{"compound": "tetragonal Na3SbS4", "space_group": "No. 121", "method": "r2SCAN+rVV10", "formation enthalpy [eV/atom]": -0.88}
{"compound": "tetragonal barium nickel antimonide BaNi2Sb4", "space_group": "No. 139", "method": "DFT (r2SCAN)", "formation enthalpy [eV/atom]": -0.35}